First-principles data

When Ta3Si5C8 (Pm) is calculated with r²SCAN-L, the density of electronic states g(E) within roughly 0.4 eV on either side of the Fermi level is 0.332 states/eV per atom.